Calculated properties

| compound | case | functional | remark | result |
|---|---|---|---|---|
| Ru(0001)-(2×2) with 0.25 ML of O in hcp sites | C atom (in C6H18N3Sn; bonded to 3 H and N; C-N 1.47 Å; one of 5 alike) of reacted Sn(NMe2)4 (split into C6H18N3Sn (on Ru) and C2H6N (on Ru)), coverage 0.99 per nm² | PBEsol ΔSCF on r2SCAN+rVV10 geometries | not checked against measurements; other products may be lower | C 1s binding energy shift with respect to C bound to 3 H and one N in gas-phase TDMASn after adding the work function of the adsorbate-free surface -0.75 eV |
| (0001)-oriented β-Si3N4 with surface concentrations of 6.0 × 10¹⁴ NH2/cm² and 6.0 × 10¹⁴ NH/cm² | C atom (in C9H24HfN3; bonded to 3 H and N; C-N 1.45 Å) of the adsorbed product of the step N-H* + Hf(NEtMe)4 → N-Hf(NEtMe)3* + HNEtMe, coverage 0.67 per nm² | r2SCAN ΔSCF on r2SCAN+rVV10 geometries | not checked against measurements; the product may have lower forms | carbon 1s core-level shift (CLS) from the C site with 3 H and one N as nearest neighbours in an isolated Hf(NEtMe)4 molecule -1.24 eV; initial-state contribution to the C 1s core-level shift relative to C bonded to 3 H and N in gas-phase Hf(NEtMe)4 -0.45 eV; final-state component of ΔBE(C 1s) vs. C bound to 3 H and N in Hf(NEtMe)4(g) -0.79 eV |
| Ir(111), with a quarter layer of O in fcc hollows (2×2) | C atom (in C9H15Pt; bonded to 2 H and C, and to Ir of the surface) of the adsorbed product of the step Pt(MeCp)Me3 → C9H15Pt* + H* (Pt(MeCp)Me3 dissociates at a C-H bond of the ring's methyl), coverage 0.98 per nm² | r2SCAN ΔSCF on r2SCAN+rVV10 geometries | not checked against measurements; the product may have lower forms | core-level C 1s binding-energy shift (relative to C bonded to 3 H and C in gaseous Pt(MeCp)Me3, after adding the adsorbate-free surface's work function) -1.56 eV; initial-state part of the C 1s shift (relative to C bonded to 3 H and C in gaseous Pt(MeCp)Me3, after adding the adsorbate-free surface's work function) 1.60 eV; final-state (screening) part of the C 1s shift (relative to C bonded to 3 H and C in gaseous Pt(MeCp)Me3, after adding the adsorbate-free surface's work function) -3.16 eV |
| α-quartz SiO2(0001) with 9.7 geminal silanols per nm² | C atom (in C12H33N4Zr; bonded to 3 H and C; C-C 1.51 Å) of reacted Zr(NEtMe)4 (turned into C12H33N4Zr (with H from the slab, on O)), coverage 0.70 per nm² | r2SCAN ΔSCF on r2SCAN+rVV10 geometries | not checked against measurements; other products may be lower | core-level C 1s binding-energy shift (relative to C bonded to 3 H and C in gaseous Zr(NEtMe)4) 0.60 eV; initial-state part of the C 1s shift (relative to C bonded to 3 H and C in gaseous Zr(NEtMe)4) 1.10 eV; final-state (screening) part of the C 1s shift (relative to C bonded to 3 H and C in gaseous Zr(NEtMe)4) -0.50 eV |
| O/TiN(111) (1 ML in bulk-continuation N sites, 1/3 of the O present as OH) | C atom (in a molecule with no bond to the surface; bonded to 3 H and N; one of 3 alike) of intact adsorbed NMe3, coverage 1.08 per nm² | RPBE ΔSCF on r2SCAN+rVV10 geometries | not checked against measurements; an idealized termination; the hole is probably overscreened in this small cell; a charge-transfer final state, so the main line may lie higher | core-level C 1s binding-energy shift (relative to C bonded to 3 H and N in gaseous NMe3, after adding the adsorbate-free surface's work function) -0.37 eV |
| Mo(110), with half a layer of O in threefold hollows (2×1) | C atom (bonded to 2 H and 2 C; 1.7 Å above the adsorbate-free surface's top heavy atom) of intact adsorbed 3-hexyne, coverage 0.89 per nm² | RPBE ΔSCF on r2SCAN+rVV10 geometries | not checked against measurements; a bond of the surface opens | core-level C 1s binding-energy shift (relative to C bonded to 2 H and 2 C in gaseous hexyne, after adding the adsorbate-free surface's work function) -1.75 eV |
| clean RuAl(110) slab | C atom (bonded to 3 H and C; one of 2 alike) of intact adsorbed SiH3(NEt2), coverage 1.00 per nm² | PBEsol ΔSCF on r2SCAN+rVV10 geometries | not checked against measurements; at best metastable, as a reacted form is lower | core-level C 1s binding-energy shift (relative to C bonded to 3 H and C in gaseous SiH3(NEt2), after adding the adsorbate-free surface's work function) -0.88 eV |
| OH-terminated m-HfO2(-111) (terminal OH: 2.3 nm⁻², bridging OH: 2.3 nm⁻²) | C atom (bonded to 2 C and F) of intact adsorbed hexafluorobutadiene, coverage 0.76 per nm² | HSE06 ΔSCF on r2SCAN+rVV10 geometries | not checked against measurements; a bond of the surface opens | core-level C 1s binding-energy shift (relative to C bonded to 2 C and F in gaseous C4F6) -1.90 eV |
| bare α-Al2O3(0001) | C atom (bonded to O and 2 C) of intact adsorbed hexafluoroacetylacetone (enol), coverage 0.73 per nm² | r2SCAN ΔSCF on r2SCAN+rVV10 geometries | not checked against measurements; at best metastable, as a reacted form is lower; a bond of the surface opens | change in carbon 1s binding energy from that of carbon bonded to O and 2 C in gaseous hexafluoroacetylacetone at heavy-atom distances of 1.31, 1.36 and 1.52 Å -1.90 eV; initial-state part of the C 1s shift (relative to C bonded to O and 2 C in gaseous Hhfac, 1.31, 1.36 and 1.52 Å from its heavy neighbours) -0.96 eV; final-state (screening) part of the C 1s shift (relative to C bonded to O and 2 C in gaseous Hhfac, 1.31, 1.36 and 1.52 Å from its heavy neighbours) -0.94 eV |
| Si(100)-(2×1) with every dimer capped by one OH and one H, the OH groups aligned on one side of the row | C atom (in C7H6O; bonded to H and 2 C; one of 5 alike) of reacted benzaldehyde (inserted into a surface Si-Si bond), coverage 0.85 per nm² | r2SCAN ΔSCF on r2SCAN+rVV10 geometries | not checked against measurements; other products may be lower | core-level C 1s binding-energy shift (relative to C bonded to H and 2 C in gaseous benzaldehyde, 1.38 and 1.39 Å from its heavy neighbours) -1.73 eV; initial-state part of the C 1s shift (relative to C bonded to H and 2 C in gaseous benzaldehyde, 1.38 and 1.39 Å from its heavy neighbours) -0.51 eV; final-state (screening) part of the C 1s shift (relative to C bonded to H and 2 C in gaseous benzaldehyde, 1.38 and 1.39 Å from its heavy neighbours) -1.22 eV |
| clean NiSi(010) (Pnma setting, b the shortest axis) | C atom (in C4F5; bonded to 2 F and C, and to Si of the surface) of reacted hexafluorobutadiene (split into C4F5 (on Ni and Si) and F (on Si)), coverage 0.89 per nm² | RPBE ΔSCF on r2SCAN+rVV10 geometries | not checked against measurements; the thin slab distorts; the surface is metastable, as it has a lower form; other products may be lower | E_B(C 1s) + Φ(adsorbate-free surface) − E_B(C 1s, C bonded to 2 F and C in C4F6 gas) -3.61 eV |
| pristine W(110) | C atom (bonded to H and 2 C, and to W of the surface; C-C 1.45 to 1.46 Å, C-surface W 2.19 Å; one of 2 alike) of intact adsorbed pyridine, coverage 0.88 per nm² | PBEsol ΔSCF on r2SCAN+rVV10 geometries | not checked against measurements | core-level C 1s binding-energy shift (relative to C bonded to H and 2 C in gaseous pyridine, 1.39 and 1.39 Å from its heavy neighbours, after adding the adsorbate-free surface's work function) -1.80 eV |